compound  symmetry  case  functional  remark  E_form [eV]
rhombohedral ordered In0.2Ga0.8P  R3m, No. 160  neutral gallium vacancy (site 2 of 4), 30 atoms per supercell, pure elements as reference  GGA-PBEsol  -  4.38
triclinic S5SeZn6  P1, No. 1  neutral zinc vacancy (site 3 of 6), 36 atoms per supercell, pure elements as reference  GGA-PBEsol  -  4.08
Ba3Sc2NbO9  P-3m1  neutral H interstitial, 30-atom cell, from the pure elements  r²SCAN  -  -1.72
tetragonal AlCuSe2  P42/m, No. 84  neutral aluminum vacancy, 32 atoms per supercell, pure elements as reference  HSE06  doubtful: it includes the strain energy of another functional's geometry  5.22
tetragonal C2CrNb2W  P4mm, No. 99  neutral chromium vacancy, 24 atoms per supercell, pure elements as reference  HSE06  doubtful: it includes the strain energy of another functional's geometry  1.85
monoclinic Hf4MgS8  C2/m, No. 12  neutral sulfur vacancy (site 1 of 3), 26 atoms per supercell, pure elements as reference  AM05  doubtful: it includes the strain energy of another functional's geometry  4.31
Ca9In4N  P-1  neutral N interstitial, 28-atom cell, from the pure elements  r²SCAN  -  -1.73
cubic Ca6GeO8  Fm-3m, No. 225  neutral oxygen vacancy (6-fold site), 30 atoms per supercell, pure elements as reference  HSE06  doubtful: it includes the strain energy of another functional's geometry  7.08
trigonal Al2C4Ta5W  P-3m1, No. 164  neutral tantalum vacancy (site 3 of 3), 48 atoms per supercell, pure elements as reference  GGA-PBEsol  -  5.08
orthorhombic Al12Nb2TiW  Cmm2, No. 35  neutral niobium vacancy (site 1 of 2), 48 atoms per supercell, pure elements as reference  PET-MAD-S 1.6 (machine-learned potential)  -  2.75
triclinic Ge7SeSnTe7  P1, No. 1  neutral germanium vacancy (site 4 of 7), 32 atoms per supercell, pure elements as reference  GGA-PBEsol  -  0.34
tetragonal GeLa2Pt4Si3  P-4m2, No. 115  neutral platinum vacancy (site 2 of 3), 30 atoms per supercell, pure elements as reference  r²SCAN  -  1.93
tetragonal BrCo2Na5S4  I4mm, No. 107  neutral cobalt self-interstitial, 36 atoms per supercell, pure elements as reference  HSE06  doubtful: it includes the strain energy of another functional's geometry  2.84
monoclinic CY  C2/m, No. 12  neutral hydrogen interstitial, supercell size: 24 atoms, chemical potential limit: C-rich  vdW-DF3-opt2  doubtful: it includes the strain energy of another functional's geometry  -1.18
triclinic Ga6InSb7  P1, No. 1  neutral antisite indium on the gallium sublattice (site 1 of 6), 28 atoms per supercell, pure elements as reference  r²SCAN  -  0.08
tetragonal Al2InN4Y  I-4, No. 82  neutral hydrogen interstitial, 40 atoms per supercell, pure elements as reference  GGA-PBEsol  -  1.07